Calculated properties

In3Ga2P2As3 (space group Cm) by DFT-r2SCAN -> mean electron mass 0.05 m_e
Cu2Ga4P2SeS3 (space group C2) by DFT-r2SCAN -> mean electron mass 0.16 m_e